DFT results

When orthorhombic strontium lead titanium oxide SrPbTi2O6 (space group #44) (on the lattice of BaSrTi2O6) is calculated with DFT (PBEsol) (remark: doubtful), the hole effective mass (harmonic mean over directions) is 1.058 mₑ.
When a 2D sheet of WSTe is calculated with DFT (PBE), the mean nearest-neighbour (NN) spacing is 2.538 Å, the thickness d from the bottommost to the topmost atom is 3.393 Å, the cell length a is 3.366 Å and the average nearest-neighbor distance at the 3-coordinate W site is 2.443 Å.
When Rh (space group Fm-3m) is calculated with DFT (PBEsol), the mean nearest-neighbour (NN) spacing is 2.681 Å, the cell length a is 3.792 Å and the average nearest-neighbor distance at the 12-coordinate Rh site is 2.681 Å. As measured, it has a = 3.804 Å (cF4).
We ran rev-vdW-DF2 on trigonal ordered W0.5Mo0.5S1.5Se0.5 (space group #156) (-1% biaxial strain in the (0001) plane) and found that its electron effective mass m* is 0.53 mₑ.
We ran HSE06@PBE on alpha-trilithium nitride and found that its computed minimum vertical band gap is 2.303 eV.
We ran MACE-MPA-0 (machine-learned potential) on tetragonal Hf3TiCN3 (space group #107) (remark: without LO-TO splitting) and found that its top zone-centre optical mode is 554 1/cm.
We ran rigid-ion Morse (force field) on thortveitite (scandium pyrosilicate) (space group #12) (-2% biaxial strain in the (001) plane) and found that its energy relative to the unstrained structure is 7.145 meV/atom and its avg. in-plane stress (+ = tension) is -5.085 GPa.
When rhombohedral cobalt nickel titanium oxide CoNiTi2O6 (space group #146) (+0.5% uniaxial strain along [0001]) is calculated with DFT (PBEsol), the mean strain normal to the load axis is -0.131 %.